Simulation summary

W_Ga with added H near the a-SiO2/a-InGaZnO4 interface, distance from interface 1 into the amorphous InGaZnO4: 0.3 Å | HISS (remark: one site in one model; shallow levels aren't counted; the passivant doesn't stay bonded at the defect; its depth differs with its charge) | energetically favored charge state with the Fermi level at the top of the valence band of amorphous InGaZnO4: 4 e | thermodynamically stable charge state for E_F at the a-InGaZnO4 CBM: 2 e